Calculated properties

compound; space group; system; theory; remark; result
GeTe; R3m, no. 160; polar rhombohedral structure, in biaxial tension in (11-20), equal strains in the plane, free along its normal; r²SCAN; past the first instability in r2SCAN; "minimum phonon frequency over q-points commensurate with a small supercell at a biaxial strain of 8% (excluding acoustic modes at Γ, imaginary given as negative) 0.80 THz; minimum phonon frequency over q-points commensurate with a small supercell at a biaxial strain of 10% (excluding acoustic modes at Γ, imaginary given as negative) 0.47 THz"
MgZnSe2; P-4m2, no. 115; tungsten interstitial, chemically ordered alloy; DD-RSH-CAM; "a lower state may be missing; this method missed its lab check on levels"; "ZPL position for electron capture by a center of charge +3 2.25 eV; relaxation energy for electron capture in charge state +3 0.29 eV; mean phonon energy ħω for electron capture at q = +3 28 meV; Huang–Rhys factor S (lower bound, electron capture, q = +3) 10.3; classical barrier for nonradiative electron capture in the +3 charge state 3.29 eV; peak photon energy emitted if electron capture by the +3 charge state is radiative 1.96 eV"
α-cristobalite SiO2(101) with 4.9 single silanols per nm²; -; "C atom (in C7H17HfN2O2; bonded to H and 2 O) of the adsorbed product of the step O-Hf(NEtMe)3* + HCOOH → O-Hf(NEtMe)2(O2CH)* + HNEtMe (earlier: Hf(NEtMe)4 binds at O-H and loses NEtMe as HNEtMe), coverage 0.61 per nm²"; PBEsol ΔSCF on r2SCAN+rVV10 geometries; "not checked against measurements; the product may have lower forms; less sure, as electrons probably drifted into a level that the hole pulls down"; C 1s XPS peak shift on the binding-energy scale (zero at C bonded to H and 2 O in gas-phase HCOOH) -1.48 eV
the reaction Ru(dmpd)2* → Ru(dmpd)* + dmpd* on Ru(10-15) precovered with 5.9 CO per nm²; -; 1.69 nm² cell, dmpd: 2,4-dimethylpentadienyl; RPBE//rev-vdW-DF2; "a lower path may have been missed; any barrier to entering the layer is left out; DFT didn't follow the whole path; the top lies below the separated reactants or products"; ETS − E(gas-phase reactant) 1.32 eV
the reaction SiH2I2* → SiHI2* + H* on Si-terminated CoSi2(111) precovered with 0.7 iPr-dad per nm²; -; 1.49 nm² cell, iPr-dad: 1,4-diisopropyl-1,4-diazabutadiene; r2SCAN+rVV10//rev-vdW-DF2; not checked against measurements; reaction energy for separately adsorbed reactants and products -1.61 eV
the second intermediate in the aqueous cleavage of the Si-O bond of SiF3-OSi(OH)3 (a cluster model of SiO2) by acetic acid; -; "3 further explicit waters, etchant at 1 mol/L, associative path; at this point: adduct"; B3LYP-D4/C-PCM; -; length of the Si–O bond to the leaving group 1.752 Å
bare Si0.5Ge0.5(100), with buckled dimers (p(2×2)); -; "C atom (in CH3In; bonded to 3 H and In) of reacted InMe3 (split into CH3In (on Ge and Si), CH3 (on Ge) and CH3 (on Si)), coverage 0.82 per nm²"; r2SCAN ΔSCF on r2SCAN+rVV10 geometries; "its lab check passed, but had no case like this; one random arrangement of the alloy; other products may be lower"; C 1s BE (vs. E_vac of the adsorbate-free surface, one-point calibration to experiment) 288.48 eV
TaAs; I41md; free-standing 4.1 nm thick (001) film, 28 atomic layers, unlike faces with the top one Ta-terminated; r²SCAN; "the relaxation wasn't fully converged; magnetic here, unlike the bulk, perhaps spuriously"; "separation of atomic planes 1 and 2 from the top after relaxation 0.730 Å; separation of atomic planes 2 and 3 from the top after relaxation 2.004 Å; separation of atomic planes 3 and 4 from the top after relaxation 0.976 Å"